As1 N3 O2 Si4 [P1], P1 order with 42% unlike pairs by HSE06 => energy difference ΔE with respect to the P1 arrangement having 54% dissimilar-atom pairs -23.45 meV per atom